Simulation summary

Formula, System, Functional, Remark, Segregation energy at the preferred site with respect to the substitutional position in bulk Ru (negative = exothermic) [eV]
Ta-doped (11-22)[1-100] symmetric tilt GB in hcp Ru, 1 solute atom per 0.95 nm², GGA-PBEsol, the same calculation in r2SCAN missed its lab check, -0.37